Computed values

HoThAsS in P4/mmm, no. 123 by r2SCAN -> bulk modulus 104 GPa